Simulation summary

According to harmonic transition-state theory on RPBE//rev-vdW-DF2, the surface reaction CH₂CHCHCH₂O_ads → CH₂CHCHCHO_ads + H_ads on single-crystal Rh(111) has a log10 k_fwd (s⁻¹) at 200 °C of 11.8, a log10 k_fwd (s⁻¹) at 300 °C of 12.1, a log10 k_fwd (s⁻¹) at 400 °C of 12.3 and a log10 k_b (s⁻¹ per site, unit coverages) at 300 °C of 5.9.

According to harmonic transition-state theory on optB88-vdW//rev-vdW-DF2, the reaction N2H4* → 2 NH2* on Ru(0001) precovered with 2.5 acac per nm² (1.59 nm² cell, acac: acetylacetonate) (remark: the same calculation in rev-vdW-DF2 missed its lab check on clean surfaces' barriers) has a log10 k_fwd (s⁻¹) at 200 °C of 7.7, a log10 k_fwd (s⁻¹) at 300 °C of 8.8, a log10 k_fwd (s⁻¹) at 400 °C of 9.5 and a log10 k_b (s⁻¹ per site, unit coverages) at 300 °C of -1.9.

At the harmonic transition-state theory on optB88-vdW//rev-vdW-DF2 level, the reaction CH* → C* + H* on Al/Sc-terminated Al3Sc(111) precovered with 14.6 N per nm² (in-plane cell area 1.16 nm²) (remark: the same calculation in rev-vdW-DF2 missed its lab check on clean surfaces' barriers; the surface itself rearranges; the layer rearranges into a lower form than its reference; the layer has a lower arrangement that the search missed; the barrier may be too high, as the path starts above the reactants' lowest state; counts from the reactant's rearranged layer; may include a further rebuilding of the surface) shows a log10 k_fwd (s⁻¹) at 200 °C of -5.5, a log10 k_fwd (s⁻¹) at 300 °C of -2.2 and a log10 k_fwd (s⁻¹) at 400 °C of 0.1.

At the harmonic transition-state theory on rev-vdW-DF2 level, the reaction SiClF* → SiCl* + F* on Si-terminated hexagonal MoSi2(10-11) (remark: this method missed its lab check on barriers) shows a log10 k_fwd (s⁻¹) at 200 °C of 8.9, a log10 k_fwd (s⁻¹) at 300 °C of 9.5, a log10 k_fwd (s⁻¹) at 400 °C of 9.9 and a log10 k_b (s⁻¹ per site, unit coverages) at 300 °C of 9.0.

At the harmonic transition-state theory on rev-vdW-DF2 level, the reaction Mo((CH3)3CN)2(N(CH3)2)* → Mo((CH3)3CN)2* + N(CH3)2* on Mo(321) (remark: this method missed its lab check on barriers) shows a log10 k_fwd (s⁻¹) at 200 °C of 7.6, a log10 k_fwd (s⁻¹) at 300 °C of 8.7, a log10 k_fwd (s⁻¹) at 400 °C of 9.4 and a log10 k_b (s⁻¹ per site, unit coverages) at 300 °C of -2.4.

At the harmonic transition-state theory on r2SCAN+rVV10//rev-vdW-DF2 level, the reaction P2* → 2 P* on Si-terminated MnP-type RhSi(011) (axes b < a < c) (remark: the same calculation in rev-vdW-DF2 missed its lab check on barriers) shows a log10 k_fwd (s⁻¹) at 200 °C of 8.9, a log10 k_fwd (s⁻¹) at 300 °C of 9.7, a log10 k_fwd (s⁻¹) at 400 °C of 10.2 and a log10 k_b (s⁻¹ per site, unit coverages) at 300 °C of 6.1.

According to harmonic transition-state theory on optB88-vdW//rev-vdW-DF2, the reaction HfI* → Hf* + I* on Si-terminated HfSi(210) (axes b < c < a) (remark: the same calculation in rev-vdW-DF2 missed its lab check on barriers) has a log10 k_fwd (s⁻¹) at 200 °C of 3.0, a log10 k_fwd (s⁻¹) at 300 °C of 4.9, a log10 k_fwd (s⁻¹) at 400 °C of 6.1 and a log10 k_b (s⁻¹ per site, unit coverages) at 300 °C of 13.1.

According to harmonic transition-state theory on rev-vdW-DF2, the surface reaction SiF₃CH₃_ads → SiF₂CH₃_ads + F_ads on single-crystal Ir(111) (remark: this method missed its lab check on barriers) has a log10 k_fwd (s⁻¹) at 200 °C of 0.4, a log10 k_fwd (s⁻¹) at 300 °C of 2.4, a log10 k_fwd (s⁻¹) at 400 °C of 3.8, a log10 k_b (s⁻¹ per site, unit coverages) at 300 °C of 8.9 and a reactive sticking coefficient at 300 °C (log10) of -10.7.